Simulation summary

crystal; symmetry; system; functional; remark; computed bandgap energy [eV]; lab value
NbSe2I2; C2/m; -; HSE06+D3; -; 1.8; -
Ca3TaO4; P2/c; -; HISS; doubtful: a missing or small moment may come from starting with too little spin, or none; 0.0; -
BeHgSn2As4; I-4; -; r2SCAN; doubtful: the gap is so narrow that the bands may be crossed or inverted; 0.1; -
ordered Mg0.5Cd0.5SiP2; I-4; ε_biax = -1.2% in the (001) plane; HSE06; -; 2.2; -
YCuSe2; P2/m; -; GW (G0W0 from r²SCAN); -; 1.4; -
ZrScInAl; I4/mmm; -; PBEsol; -; 0.0; -
potassium hydride; R3m; -; HSE06; -; 4.3; -
m-hafnium oxide; -; under 2 GPa; RS-DDH; -; 6.1; HfO2 (monoclinic, P21/c) at ambient pressure: band gap = 5.8 eV
Na3InI2Cl4; P-1; +3% biaxial strain in the (001) plane, other dimensions held; DD-r²SCANH; -; 4.7; -
Tl2PbBr2I2; C2/m; -; HSE06; -; 2.9; -
rock-salt GeSe; Fm-3m; -; LDA+SOC; doubtful: so small a gap may close between the k-points; 0.1; GeSe (orthorhombic, Pnma): band gap = 1.1 eV (indirect)
ordered SrS0.5Te0.5; P4/mmm; -; PBEsol; -; 1.7; -